compound & symmetry & functional & interband contribution to ε$_2$ at 0.5 eV & interband contribution to ε$_2$ at 0.75 eV & interband contribution to ε$_2$ at 1 eV & interband contribution to ε$_2$ at 1.25 eV & interband contribution to ε$_2$ at 1.5 eV & interband contribution to ε$_2$ at 2 eV \\
\hline
La3AgAu3 & Imm2 & DFT-r2SCAN & 67 & 71 & 41 & 27 & 19 & 10 \\